Computed values

crystal & symmetry & functional & remark & ΔHf [eV atom⁻¹] \\
\hline
Ga3Cu3TiHf2 & #38 & r2SCAN+SOC & - & -0.39 \\
PdSrSi & #198 & PBEsol & - & -0.78 \\
Ta3NbCo8Al4 & Pm-3m & PBEsol & - & -0.47 \\
YScO2 & R-3m & HSE06 & doubtful: it includes the strain energy of another functional's geometry & -3.08 \\